Computed values

[r2SCAN+rVV10] TlAuSe2 (P4/mbm): ρ_calc = 8.72 g/cm3, formation energy with respect to competing phases = -16 meV per atom, cohesive energy per atom = 3.14 eV atom⁻¹, density of states at the Fermi level = 0.06 per eV per atom
[DFT (PBE)] ZrRh3B2 (P6/mmm): ρ_calc = 9.16 g/cm3, formation energy with respect to competing phases = 83 meV per atom, cohesive energy per atom = 6.61 eV atom⁻¹, density of states at the Fermi level = 0.41 per eV per atom
[DFT (PBE)] ScMg5Pt6Sn3 (P31m): ρ_calc = 9.62 g/cm3, formation energy with respect to competing phases = -13 meV per atom, cohesive energy per atom = 4.40 eV atom⁻¹, density of states at the Fermi level = 0.43 per eV per atom
[r2SCAN+rVV10] Zr5Te4 (I4/m): ρ_calc = 7.12 g/cm3, formation energy with respect to competing phases = -7 meV per atom, cohesive energy per atom = 5.42 eV atom⁻¹, density of states at the Fermi level = 0.62 per eV per atom
[DFT (PBE)] LiYAs (P4/nmm): ρ_calc = 4.78 g/cm3, formation energy with respect to competing phases = 9 meV per atom, cohesive energy per atom = 3.96 eV atom⁻¹, density of states at the Fermi level = 0.75 per eV per atom
[r2SCAN meta-GGA] LaCuF6 (R-3m): ρ_calc = 5.49 g/cm3, cohesive energy per atom = 4.69 eV atom⁻¹
[r2SCAN meta-GGA] LiAu2F6 (C2/c): ρ_calc = 6.46 g/cm3, cohesive energy per atom = 3.06 eV atom⁻¹
[r2SCAN meta-GGA] CoMnSi2N4 (Pc): ρ_calc = 4.51 g/cm3, formation energy with respect to competing phases = 25 meV per atom, cohesive energy per atom = 5.43 eV atom⁻¹